First-principles data

Q: What does r²SCAN+rVV10 give for a shorted capacitor of polar (Pca21) HfO2 (111) between Ru(0001) electrodes (6 cation planes thick, hcp Ru strained to fit the film, abrupt single-domain model, polarization counted from cubic fluorite, polarized from bottom to top, with one O vacancy just under cation plane 2 from the bottom (by its place in the cubic fluorite), on a site that is threefold in the bulk, one per 45 Å², neutral cell, planes counted from the interface that the polarization points away from) (remark: not checked against measurements; the defect may be spread over several sites)?
A: The ΔE_band relative to E_F at cation plane no. 1 (defective − defect-free) is -0.12 eV, the ΔE_band relative to E_F at cation plane no. 2 (defective − defect-free) is -0.10 eV, the ΔE_band relative to E_F at cation plane no. 3 (defective − defect-free) is -0.14 eV, the ΔE_band relative to E_F at cation plane no. 4 (defective − defect-free) is -0.07 eV, the ΔE_band relative to E_F at cation plane no. 5 (defective − defect-free) is -0.03 eV and the ΔE_band relative to E_F at cation plane no. 6 (defective − defect-free) is 0.00 eV.

Task: estimate the r²SCAN+rVV10 result for a polar Pca2_1 ZrO2(001) slab between the (110) faces of two aluminum electrodes shorted together (8 cation planes thick, fcc Al strained to fit the film, abrupt single-domain model, polarization counted from cubic fluorite, polarized from bottom to top, with one O moved from the film's outermost layer into the electrode at the top interface, one per 80 Å², neutral cell, planes counted from the interface that the polarization points away from) (remark: not checked against measurements; the electrode is strained by up to 6.5%; an electrode reconstructed).
Answer: ΔE_band relative to E_F at cation plane no. 1 (defective − defect-free) -0.02 eV, ΔE_band relative to E_F at cation plane no. 2 (defective − defect-free) -0.05 eV, ΔE_band relative to E_F at cation plane no. 3 (defective − defect-free) -0.06 eV, ΔE_band relative to E_F at cation plane no. 4 (defective − defect-free) -0.07 eV, ΔE_band relative to E_F at cation plane no. 5 (defective − defect-free) -0.08 eV and ΔE_band relative to E_F at cation plane no. 6 (defective − defect-free) -0.09 eV

Q: What does r²SCAN+rVV10 give for FE Hf0.5Zr0.5O2(111) (Pca2_1) between (111)-oriented iridium plates with no voltage across them (6 cation planes thick, ordered alloy, fcc Ir strained to fit the film, abrupt single-domain model, polarization counted from cubic fluorite, polarized from bottom to top, with one O vacancy just under cation plane 2 from the bottom (by its place in the cubic fluorite), on a site that is fourfold in the bulk, one per 45 Å², neutral cell, planes counted from the interface that the polarization points away from) (remark: not checked against measurements)?
A: The ΔE_band relative to E_F at cation plane no. 1 (defective − defect-free) is -0.18 eV, the ΔE_band relative to E_F at cation plane no. 2 (defective − defect-free) is -0.04 eV, the ΔE_band relative to E_F at cation plane no. 3 (defective − defect-free) is -0.02 eV, the ΔE_band relative to E_F at cation plane no. 4 (defective − defect-free) is 0.15 eV, the ΔE_band relative to E_F at cation plane no. 5 (defective − defect-free) is 0.11 eV and the ΔE_band relative to E_F at cation plane no. 6 (defective − defect-free) is 0.06 eV.